{"compound": "4H-silicon carbide", "system": "carbon on the silicon site adjacent to vanadium at the silicon position, 4H polytype, charge +1, on the Si site with 4 C at 1.88 to 1.89 Å and the Si site with 4 C at 1.89 to 1.90 Å, atom: V with 4 C at 1.91 to 1.97 Å, part of the defect", "method": "PBEsol ΔSCF on r2SCAN geometries", "remark": "such values missed their lab check, which had only other elements; less sure, as charge may have moved towards the hole", "core-level V 2p binding-energy shift (relative to vanadium (V, which isn't a vacancy) on Si's site at charge +1) [eV]": -0.07}
{"compound": "amorphous In-Ga-O with In:Ga = 1:1", "system": "O atom (bonded to 2 In and 1 Ga; 2.53 Å from the defect) at interstitial H (charge -1; as H on metal; nearest metals In at 1.7 Å, Ga at 2.7 Å, In at 2.8 Å, Ga at 2.8 Å and Ga at 3.4 Å)", "method": "HSE06 on r2SCAN geometries", "remark": "such values missed their lab check; a learned potential made the glass; usually not the lowest form at this charge", "quadrupole coupling C_Q of ¹⁷O [MHz]": 5.47}
{"compound": "gas-phase dissociative electron attachment e⁻ + Hf(OMe)4(SMe2) → Hf(OMe)3(SMe2) + OCH3⁻", "method": "ωB97M-V//ωB97X-D3(BJ)", "remark": "not checked against measurements", "thermochemical threshold energy at 0 K [eV]": 3.66}
{"compound": "monoclinic HfO2", "space_group": "P21/c", "system": "C on O's site next to Ca on Hf's site, in its lowest form at each charge", "method": "HSE06", "remark": "the pair may not be bound; the supercell may bias an open shell's anisotropy; not checked against measurements", "lowest principal value of the elastic dipole (positive if it expands the crystal) (charge -3, Fermi level at the valence band top) [eV]": 13.5, "middle principal value of the elastic dipole (positive if it expands the crystal) (charge -3, Fermi level at the valence band top) [eV]": 20.9, "highest principal value of the elastic dipole (positive if it expands the crystal) (charge -3, Fermi level at the valence band top) [eV]": 29.3}
{"compound": "polar orthorhombic Pca2₁ HfO₂ with Gd on an Hf site paired with a vacant O site at the 180° domain wall on (100)", "system": "tetragonal mode flipped across the wall, polar layers aligned, charge state +1, fractional positions (0, 0, 0) and (0.25, -0.25, 0.25) in the non-polar parent cell, O site of coordination 3, 1 defect per 51 Å² of wall", "method": "PBEsol on r2SCAN+rVV10 geometries", "remark": "not checked against measurements; the wall slides freely from some places; uncorrected for its images' field, which can attract the wall", "binding energy to the wall (positive if they attract) [eV]": 1.294}
{"compound": "GeO₂ on (001) germanium", "system": "Ge dangling bond (backed by three Ge) (charge -1; 1.1 Å into the Ge from the interface; nearest its centre are Ge at 0.0 Å, Ge at 2.5 Å and Ge at 2.6 Å) in a stack", "method": "PBEsol on HSE06 geometries", "remark": "atoms' shifts narrowly missed their lab check; one small model of the interface", "initial-state Ge 2p binding-energy shift caused by the defect (one atom 0.0 Å from the defect's centre) [eV]": -0.61, "initial-state Ge 2p binding-energy shift caused by the defect (one atom 2.5 Å from the defect's centre) [eV]": -0.39, "initial-state Ge 2p binding-energy shift caused by the defect (mean over 2 atoms 2.6 Å from the defect's centre) [eV]": -0.41, "initial-state O 1s binding-energy shift caused by the defect (one atom 2.9 Å from the defect's centre) [eV]": -0.11, "initial-state O 1s binding-energy shift caused by the defect (one atom 3.2 Å from the defect's centre) [eV]": -0.12, "initial-state Ge 2p binding-energy shift caused by the defect (one atom 3.2 Å from the defect's centre) [eV]": -0.12}
{"compound": "first transition state in the aqueous cleavage of the Si-Si bond of SiH2(OH)-SiH3 (a cluster model of silicon) by water (helped by NH3)", "system": "3 further explicit waters, etchant at 1 mol/L, associative path; at this point: Si-O forms and H transfer", "method": "B3LYP-D4/C-PCM", "Si-Si distance (bond to the leaving group) [Å]": 2.365, "magnitude of the imaginary frequency [cm-1]": 831, "Si-O distance (forming bond) [Å]": 1.933, "angle between the forming bond and the bond to the leaving group [degrees]": 88}
{"compound": "formation of [Zn(C₂H₃O₂)₃(H₂O)₃]⁻ from [Zn(C₂H₃O₂)₂(H₂O)₄] and C₂H₃O₂⁻ in aqueous solution with release of H₂O", "system": "ligand, in any protonation state: acetate", "method": "ωB97M-V/SMD//B3LYP-D4 with no outer waters", "remark": "this method missed its lab check; the method's mean absolute error on like measurements is 9.3 log units", "log10 of the binding constant at 25 °C": 3.8, "standard Gibbs energy of reaction at 25 °C [kJ/mol]": -21.8}
{"compound": "beta-Si3N4", "space_group": "P63/m", "system": "interstitial O next to interstitial O, net spin 1 μB at charge -1 and 0 μB at charge -2", "method": "HSE06", "remark": "such barriers missed their lab check, and real ones can be far lower", "classical capture barrier from the configuration-coordinate curves (electron capture at charge -1) [eV]": 1.03, "Marcus capture barrier (electron capture at charge -1) [eV]": 0.51, "Marcus capture barrier (hole capture at charge -2) [eV]": 0.16}
{"compound": "α-cristobalite SiO₂(101) with an F coverage of 4.9 nm⁻²", "system": "ligand transfer F* + HfCl4 → Cl* + HfFCl3, which hands Cl to a top Si atom (originally bonded to 3 O and 1 F), 1.63 nm² surface cell", "method": "HSE06-D3(BJ)//r2SCAN+rVV10", "remark": "not checked against measurements", "adsorption energy before reaction (negative if bound) [eV]": -0.50, "reaction energy (from the separated reactants to the separated products) [eV]": 0.30, "reaction energy (from the separated reactants to the adsorbed products, before desorption) [eV]": -0.23, "desorption energy of the gaseous product [eV]": 0.53}
{"compound": "Al(CH₃CH(CH₂)CH₃)(acac)* → Al(CH₃CH(CH₂)CH₃)* + acac* on Al/Ru-terminated RuAl(110)", "system": "acac: acetylacetonate", "method": "rev-vdW-DF2", "remark": "this method puts whole depositions too far uphill", "reaction energy (each species adsorbed separately) [eV]": 0.57}
{"compound": "gaseous SiF3(iPr-amd)", "system": "name: (N,N'-diisopropylacetamidinato)trifluorosilane", "method": "G0W0@ωB97X-D3(BJ)//ωB97X-D3(BJ)", "binding energy of occupied level 25 (counted from the highest, with levels of like energy grouped) [eV]": 19.5}
{"compound": "amorphous In-Zn-O with In:Zn = 5:1", "system": "In atom (bonded to 4 O at 2.06 to 2.14 Å), sample 5, generated by quenching, no defect introduced", "method": "LAK on r2SCAN geometries", "remark": "such values missed their lab check, which had only other elements; a learned potential made the glass", "quadrupole coupling C_Q of ¹¹⁵In [MHz]": 347}
{"compound": "N vacancy in the near-interface region of Si₃N₄ on polar-face GaN", "system": "6.0-Å depth in GaN relative to interface 2, (0001̄) (N-polar) GaN face adjoining Si₃N₄, bonded to 4 Ga atoms", "method": "TASK", "remark": "one site in one model; the same calculation in HSE06 missed its lab check", "effective correlation energy U (charge +2) [eV]": -0.14, "effective correlation energy U (charge +1) [eV]": 2.67, "effective correlation energy U (charge 0) [eV]": 0.07}
{"compound": "the gas-phase dissociative ionization e⁻ + MnCp(CO)(CNMe) → Mn(CO)(CNMe) + Cp⁺ + 2 e⁻", "system": "CNMe: methyl isocyanide", "method": "B2GP-PLYP-D3(BJ)//ωB97X-D3(BJ)", "remark": "not checked against measurements; a ground state's spin is unsure; spin-contaminated", "thermochemical threshold energy at 0 K [eV]": 11.72}
{"compound": "the reaction CuO(Cp)* → CuO* + (Cp)* on Cu(111)", "method": "RPBE//rev-vdW-DF2", "activation barrier from the adsorbed reactant [eV]": 0.80}
{"compound": "amorphous multicomponent oxide with In, Ga and Zn cations in a mole ratio of 3:1:1", "system": "In atom (bonded to 5 O; 3.46 Å from the defect) at interstitial H (charge +1; as a hydroxyl; nearest metals In at 2.6 Å, Ga at 2.7 Å, In at 2.7 Å, In at 2.8 Å and In at 2.8 Å)", "method": "r2SCAN", "remark": "not checked against measurements; a learned potential made the glass; without the cell's charged background, about 0.2 eV higher per unit of positive charge; with the core hole its sign may differ", "initial-state In 1s binding-energy shift (relative to its element's mean in the defect-free film) [eV]": 0.06, "initial-state In 1s binding-energy shift (relative to the same atom without the defect) [eV]": 0.00}
{"compound": "InGaZnO4", "space_group": "P2/m", "system": "Al on Zn's site next to Li on Zn's site, with its cations ordered, net spin 1 μB at charge +1 and 0 μB at charge 0", "method": "HISS + one-dimensional multiphonon theory with HSE06 coupling", "remark": "from an extrapolated curve; other routes probably dominate; such values missed their lab check badly, and real capture can be far faster", "direct multiphonon capture cross-section at 300 K (hole capture at charge 0) [cm²]": 3.7e-18}
{"compound": "amorphous In-Ga-O with In:Ga = 1:5", "system": "O atom (bonded to 1 In and 2 Ga; 2.80 Å from the defect) at an O vacancy holding one H (charge +1; as H on metal; the missing O was bonded to 1 In and 2 Ga; nearest metals Ga at 1.7 Å, In at 2.1 Å, Ga at 2.3 Å, Ga at 3.2 Å and Ga at 3.4 Å)", "method": "r2SCAN", "remark": "not checked against measurements; a learned potential made the glass; without the cell's charged background, about 0.2 eV higher per unit of positive charge; with the core hole its sign may differ", "initial-state O 1s binding-energy shift (relative to its element's mean in the defect-free film) [eV]": 0.38, "initial-state O 1s binding-energy shift (relative to the same atom without the defect) [eV]": 0.09}
{"compound": "solid Cr(C10H9)2 (C10H9 has SMILES Cc1cc2cccc[c-]2c1)", "system": "molecular crystal, space group P21/c, 2 formula units per primitive cell", "method": "rev-vdW-DF2", "mean Cr-C bond length [Å]": 2.280, "shortest intermolecular C-H contact [Å]": 2.60, "shortest intermolecular H-H contact [Å]": 2.28, "shortest intermolecular C-C contact [Å]": 3.44}
{"compound": "corundum (alumina)", "system": "nearest-neighbor Ca_Al–V_O pair, 0 charge state, S = 1/2, symmetry close to C1", "method": "r2SCAN on HSE06 geometries", "net spin on all the Al atoms [electrons]": 0.52, "net spin on all the Ca atoms [electrons]": 0.18, "net spin on all the O atoms [electrons]": 0.29}
{"compound": "initially bare rutile GeO2(110), after adsorbing 2.8 HCl per nm²", "system": "1.07 nm² cell", "method": "r2SCAN+rVV10", "remark": "from a provisional projection; sensitive to the slab's thickness", "mean Cl-Ge ICOHP (added Cl bonded to 1 Ge) [eV]": -5.62, "mean Cl-Ge bond order ICOBI (added Cl bonded to 1 Ge)": 0.70}
{"compound": "amorphous Ga-Zn-O with Ga:Zn = 1:1", "system": "Ga atom (bonded to 5 O; 3.78 Å from the defect) at an O vacancy with one H 2.2 Å away (charge -1; as H on metal; the missing O was bonded to 1 Ga and 3 Zn; the metals nearest to the vacant site are Zn at 1.5 Å, Zn at 1.9 Å, Zn at 2.1 Å, Ga at 2.3 Å and Ga at 3.4 Å)", "method": "LAK on r2SCAN geometries", "remark": "such values missed their lab check; a learned potential made the glass; the structure isn't a minimum in HSE06; metals trap two of the electrons", "quadrupole coupling C_Q of ⁷¹Ga [MHz]": -20.9}
{"compound": "an extra W atom in amorphous Si3N4", "system": "mean over cells' lowest sites", "method": "PBEsol on r2SCAN geometries", "remark": "not checked against measurements; a learned potential made the glass; the guest binds to a flaw of the glass in some cells; inside a band", "transition level above valence band (+4/+3) [eV]": -0.06}